Relaxed structures from a DFT study of the reaction AsH* → As* + H* (decomposition of an adsorbed fragment; the group's H moves to a surface Ge atom that is two bonds from its site) bridging the two atoms of one dimer (Ge and Ge) on otherwise clean Ge(001)-2×1

They can include metastable forms and reference structures, such as a clean host or a free molecule. Learned potentials proposed many of the starting structures, and made any amorphous part.

A slab (AsGe112H33), relaxed in r2SCAN+rVV10 with the first 64 atoms held:
146
Lattice="16.001 0 0 0 16.001 0 0 0 25" pbc="T T F"
H 2 0.829 6
H 6 0.829 6
H 10.001 0.829 6
H 14.001 0.829 6
H 2 3.171 6
H 6 3.171 6
H 10.001 3.171 6
H 14.001 3.171 6
H 2 4.829 6
H 6 4.829 6
H 10.001 4.829 6
H 14.001 4.829 6
H 2 7.171 6
H 6 7.171 6
H 10.001 7.171 6
H 14.001 7.171 6
H 2 8.83 6
H 6 8.83 6
H 10.001 8.83 6
H 14.001 8.83 6
H 2 11.172 6
H 6 11.172 6
H 10.001 11.172 6
H 14.001 11.172 6
H 2 12.83 6
H 6 12.83 6
H 10.001 12.83 6
H 14.001 12.83 6
H 2 15.172 6
H 6 15.172 6
H 10.001 15.172 6
H 14.001 15.172 6
Ge 2 2 7
Ge 6 2 7
Ge 10.001 2 7
Ge 14.001 2 7
Ge 2 6 7
Ge 6 6 7
Ge 10.001 6 7
Ge 14.001 6 7
Ge 2 10.001 7
Ge 6 10.001 7
Ge 10.001 10.001 7
Ge 14.001 10.001 7
Ge 2 14.001 7
Ge 6 14.001 7
Ge 10.001 14.001 7
Ge 14.001 14.001 7
Ge 0 2 8.414
Ge 4 2 8.414
Ge 8.001 2 8.414
Ge 12.001 2 8.414
Ge 0 6 8.414
Ge 4 6 8.414
Ge 8.001 6 8.414
Ge 12.001 6 8.414
Ge 0 10.001 8.414
Ge 4 10.001 8.414
Ge 8.001 10.001 8.414
Ge 12.001 10.001 8.414
Ge 0 14.001 8.414
Ge 4 14.001 8.414
Ge 8.001 14.001 8.414
Ge 12.001 14.001 8.414
Ge 4.015 0 9.826
Ge 7.94 0 9.825
Ge 12.013 0 9.826
Ge 15.939 0 9.823
Ge 4.059 3.999 9.821
Ge 7.985 3.995 9.814
Ge 12.063 3.996 9.819
Ge 15.986 4 9.824
Ge 4.015 8 9.828
Ge 7.965 8.001 9.832
Ge 12.009 8 9.833
Ge 15.932 8.001 9.829
Ge 4.058 12.002 9.82
Ge 7.986 12.006 9.815
Ge 12.063 12.004 9.82
Ge 15.987 12.002 9.824
Ge 1.969 0.001 11.144
Ge 2.031 4.002 11.144
Ge 10.025 3.994 11.126
Ge 1.967 8.001 11.147
Ge 2.031 12.003 11.145
Ge 10.025 12.009 11.129
Ge 9.969 0 11.152
Ge 9.981 8 11.189
Ge 5.975 0 11.332
Ge 13.972 0 11.328
Ge 6.03 3.99 11.317
Ge 14.03 4.002 11.326
Ge 5.987 7.998 11.321
Ge 13.966 8 11.344
Ge 6.029 12.009 11.317
Ge 14.03 11.998 11.327
Ge 2.002 2.002 12.532
Ge 10.012 2.007 12.526
Ge 2 6 12.538
Ge 10.042 5.964 12.532
Ge 2 10.003 12.533
Ge 10.039 10.035 12.534
Ge 2.003 14.003 12.535
Ge 10.012 13.996 12.531
Ge 6.003 2.001 12.794
Ge 14.008 2.001 12.786
Ge 5.984 5.992 12.773
Ge 13.991 5.988 12.802
Ge 5.979 10.007 12.77
Ge 13.993 10.011 12.803
Ge 6.002 13.999 12.792
Ge 14.008 13.999 12.785
Ge 0.091 1.87 14.128
Ge 8.098 1.853 14.123
Ge 3.913 2.128 14.128
Ge 11.923 2.127 14.124
Ge 3.912 5.866 14.134
Ge 11.901 5.854 14.132
Ge 8.089 5.976 14.086
Ge 0.083 6.127 14.129
Ge 0.086 9.869 14.128
Ge 8.084 10.03 14.082
Ge 3.909 10.13 14.132
Ge 11.901 10.15 14.132
Ge 3.917 13.868 14.131
Ge 11.926 13.87 14.129
Ge 0.09 14.127 14.129
Ge 8.095 14.151 14.125
Ge 0.987 4 14.919
Ge 3.014 7.997 14.917
Ge 0.988 11.996 14.917
Ge 3.015 15.998 14.914
Ge 11.016 15.999 14.904
Ge 9.058 3.925 14.965
Ge 9.053 12.079 14.968
Ge 8.883 8.004 15.17
Ge 11.361 7.999 15.18
Ge 8.63 0.001 15.743
Ge 3.38 3.994 15.748
Ge 0.623 7.998 15.742
Ge 3.381 12.001 15.748
Ge 0.625 15.999 15.742
Ge 11.447 3.986 15.769
Ge 11.441 12.012 15.77
As 10.071 7.925 17.32
H 10.077 9.451 17.383

A slab (AsGe112H33), relaxed in r2SCAN+rVV10 with the first 64 atoms held:
146
Lattice="16.001 0 0 0 16.001 0 0 0 25" pbc="T T F"
H 2 0.829 6
H 6 0.829 6
H 10.001 0.829 6
H 14.001 0.829 6
H 2 3.171 6
H 6 3.171 6
H 10.001 3.171 6
H 14.001 3.171 6
H 2 4.829 6
H 6 4.829 6
H 10.001 4.829 6
H 14.001 4.829 6
H 2 7.171 6
H 6 7.171 6
H 10.001 7.171 6
H 14.001 7.171 6
H 2 8.83 6
H 6 8.83 6
H 10.001 8.83 6
H 14.001 8.83 6
H 2 11.172 6
H 6 11.172 6
H 10.001 11.172 6
H 14.001 11.172 6
H 2 12.83 6
H 6 12.83 6
H 10.001 12.83 6
H 14.001 12.83 6
H 2 15.172 6
H 6 15.172 6
H 10.001 15.172 6
H 14.001 15.172 6
Ge 2 2 7
Ge 6 2 7
Ge 10.001 2 7
Ge 14.001 2 7
Ge 2 6 7
Ge 6 6 7
Ge 10.001 6 7
Ge 14.001 6 7
Ge 2 10.001 7
Ge 6 10.001 7
Ge 10.001 10.001 7
Ge 14.001 10.001 7
Ge 2 14.001 7
Ge 6 14.001 7
Ge 10.001 14.001 7
Ge 14.001 14.001 7
Ge 0 2 8.414
Ge 4 2 8.414
Ge 8.001 2 8.414
Ge 12.001 2 8.414
Ge 0 6 8.414
Ge 4 6 8.414
Ge 8.001 6 8.414
Ge 12.001 6 8.414
Ge 0 10.001 8.414
Ge 4 10.001 8.414
Ge 8.001 10.001 8.414
Ge 12.001 10.001 8.414
Ge 0 14.001 8.414
Ge 4 14.001 8.414
Ge 8.001 14.001 8.414
Ge 12.001 14.001 8.414
Ge 7.946 0 9.833
Ge 12.008 0.003 9.83
Ge 4.047 3.993 9.808
Ge 7.988 4.007 9.831
Ge 12.051 4.007 9.834
Ge 15.992 3.995 9.812
Ge 4.011 8.003 9.821
Ge 7.952 8.001 9.826
Ge 12.025 7.998 9.821
Ge 15.939 8.001 9.823
Ge 4.062 12.002 9.822
Ge 7.987 12.003 9.821
Ge 12.06 12 9.821
Ge 15.987 12 9.826
Ge 4.021 15.999 9.832
Ge 15.938 15.997 9.822
Ge 2.027 3.994 11.142
Ge 1.968 8.002 11.145
Ge 9.99 8.02 11.15
Ge 2.033 12.002 11.144
Ge 10.028 12.028 11.139
Ge 1.968 15.996 11.143
Ge 9.973 0.005 11.169
Ge 10.022 4.022 11.187
Ge 6.01 3.961 11.296
Ge 14.038 3.965 11.307
Ge 5.977 8.009 11.314
Ge 13.973 7.997 11.333
Ge 6.028 12.014 11.324
Ge 14.027 11.998 11.326
Ge 5.981 15.982 11.343
Ge 13.971 15.979 11.323
Ge 2.001 1.996 12.531
Ge 1.994 5.997 12.523
Ge 1.996 10.002 12.536
Ge 10.021 10.016 12.507
Ge 1.999 13.999 12.54
Ge 10.012 2.016 12.564
Ge 10.028 6.061 12.585
Ge 9.978 14.011 12.553
Ge 5.924 5.97 12.708
Ge 14.038 5.961 12.746
Ge 6.001 1.987 12.797
Ge 14.003 1.973 12.777
Ge 5.993 10.007 12.777
Ge 13.978 10.003 12.793
Ge 6.031 13.991 12.823
Ge 13.976 13.988 12.797
Ge 7.986 5.956 14.045
Ge 0.084 1.852 14.122
Ge 3.91 2.117 14.126
Ge 11.936 2.092 14.136
Ge 11.977 5.814 14.106
Ge 3.895 5.859 14.121
Ge 0.09 6.111 14.117
Ge 0.073 9.869 14.122
Ge 3.913 10.136 14.132
Ge 8.124 10.124 14.053
Ge 11.866 10.195 14.115
Ge 11.896 13.813 14.146
Ge 3.922 13.861 14.128
Ge 8.133 14.046 14.148
Ge 0.074 14.119 14.121
Ge 8.08 1.832 14.156
Ge 0.985 3.979 14.909
Ge 3.012 8.001 14.901
Ge 0.977 11.994 14.916
Ge 3.012 15.985 14.913
Ge 11.01 15.958 14.891
Ge 9.037 3.927 14.957
Ge 11.562 7.989 15.173
Ge 8.501 8.01 15.252
Ge 8.846 12.044 15.399
Ge 3.376 3.987 15.741
Ge 0.617 7.99 15.727
Ge 3.37 12.001 15.748
Ge 0.62 15.986 15.737
Ge 8.634 15.95 15.722
Ge 11.43 3.97 15.759
Ge 11.387 11.989 15.831
H 8.08 11.969 16.738
As 10.055 7.139 16.76

A slab (AsGe112H33), relaxed in r2SCAN+rVV10 with the first 64 atoms held:
146
Lattice="16.001 0 0 0 16.001 0 0 0 25" pbc="T T F"
H 2 0.829 6
H 6 0.829 6
H 10.001 0.829 6
H 14.001 0.829 6
H 2 3.171 6
H 6 3.171 6
H 10.001 3.171 6
H 14.001 3.171 6
H 2 4.829 6
H 6 4.829 6
H 10.001 4.829 6
H 14.001 4.829 6
H 2 7.171 6
H 6 7.171 6
H 10.001 7.171 6
H 14.001 7.171 6
H 2 8.83 6
H 6 8.83 6
H 10.001 8.83 6
H 14.001 8.83 6
H 2 11.172 6
H 6 11.172 6
H 10.001 11.172 6
H 14.001 11.172 6
H 2 12.83 6
H 6 12.83 6
H 10.001 12.83 6
H 14.001 12.83 6
H 2 15.172 6
H 6 15.172 6
H 10.001 15.172 6
H 14.001 15.172 6
Ge 2 2 7
Ge 6 2 7
Ge 10.001 2 7
Ge 14.001 2 7
Ge 2 6 7
Ge 6 6 7
Ge 10.001 6 7
Ge 14.001 6 7
Ge 2 10.001 7
Ge 6 10.001 7
Ge 10.001 10.001 7
Ge 14.001 10.001 7
Ge 2 14.001 7
Ge 6 14.001 7
Ge 10.001 14.001 7
Ge 14.001 14.001 7
Ge 0 2 8.414
Ge 4 2 8.414
Ge 8.001 2 8.414
Ge 12.001 2 8.414
Ge 0 6 8.414
Ge 4 6 8.414
Ge 8.001 6 8.414
Ge 12.001 6 8.414
Ge 0 10.001 8.414
Ge 4 10.001 8.414
Ge 8.001 10.001 8.414
Ge 12.001 10.001 8.414
Ge 0 14.001 8.414
Ge 4 14.001 8.414
Ge 8.001 14.001 8.414
Ge 12.001 14.001 8.414
Ge 7.945 0.001 9.833
Ge 12.004 0.003 9.831
Ge 4.046 3.993 9.808
Ge 7.988 4.006 9.831
Ge 12.05 4.007 9.835
Ge 15.991 3.995 9.813
Ge 4.014 8.004 9.823
Ge 7.95 8 9.825
Ge 12.02 7.999 9.823
Ge 15.941 8.001 9.821
Ge 4.063 12.002 9.821
Ge 7.98 12.003 9.821
Ge 12.053 11.999 9.817
Ge 15.989 12 9.828
Ge 4.025 15.998 9.833
Ge 15.942 15.999 9.82
Ge 2.026 3.994 11.142
Ge 1.969 8.001 11.144
Ge 2.035 12.002 11.146
Ge 10.024 12.023 11.134
Ge 1.971 15.996 11.141
Ge 9.968 0.001 11.175
Ge 10.021 4.021 11.188
Ge 9.983 8.018 11.153
Ge 6.009 3.962 11.296
Ge 14.037 3.966 11.309
Ge 5.979 8.017 11.32
Ge 13.975 7.991 11.328
Ge 6.022 12.019 11.327
Ge 14.02 11.995 11.319
Ge 5.984 15.977 11.349
Ge 13.973 15.987 11.316
Ge 2.001 1.995 12.53
Ge 1.994 5.997 12.524
Ge 1.999 9.999 12.537
Ge 9.986 10.016 12.509
Ge 2.003 14.001 12.54
Ge 9.95 13.999 12.548
Ge 10.004 2.015 12.569
Ge 10.023 6.059 12.586
Ge 5.925 5.973 12.704
Ge 14.037 5.961 12.75
Ge 5.998 1.989 12.796
Ge 14.003 1.973 12.782
Ge 6.013 10.016 12.785
Ge 13.999 10 12.785
Ge 6.055 13.992 12.836
Ge 13.999 13.991 12.78
Ge 0.086 1.854 14.122
Ge 3.908 2.118 14.125
Ge 11.934 2.117 14.143
Ge 11.974 5.821 14.104
Ge 3.897 5.861 14.119
Ge 7.982 5.966 14.051
Ge 0.091 6.114 14.118
Ge 0.082 9.869 14.13
Ge 3.923 10.138 14.126
Ge 11.868 10.102 14.075
Ge 8.121 10.245 14.093
Ge 3.932 13.863 14.123
Ge 11.898 13.926 14.095
Ge 0.082 14.122 14.127
Ge 8.073 1.836 14.163
Ge 8.143 13.934 14.192
Ge 10.962 0.014 14.915
Ge 0.986 3.982 14.908
Ge 3.022 8.006 14.901
Ge 0.986 11.997 14.918
Ge 3.016 15.983 14.913
Ge 9.031 3.936 14.962
Ge 11.56 7.958 15.228
Ge 8.492 8.06 15.2
Ge 11.087 12.012 15.426
Ge 3.377 3.99 15.739
Ge 0.625 7.988 15.732
Ge 3.379 12.004 15.743
Ge 8.594 15.923 15.703
Ge 0.623 15.991 15.741
Ge 11.425 3.989 15.763
Ge 8.548 12.029 15.814
H 11.902 11.994 16.737
As 9.976 7.139 16.753
